DFT results

PBEsol gives the band of the rock of CH3 bonded to N (the highest in wavenumber of 3 such; one mode per cell) at the reacting site before the step SiMe3* → SiMe2* + Me* (earlier: SiMe3(NMe2) dissociates at its bond to NMe2) on bare ruthenium (0001) substrate (1.0 nm² cell) (remark: not checked against measurements) a per-cell infrared absorption intensity for light polarized normal to the surface of 2.1 km/mol.